Compound	Symmetry	Theory	Volume per atom [Å^3/atom]
(H3O)C2O2Cl3·5H2O	P-1	r2SCAN+rVV10	10.2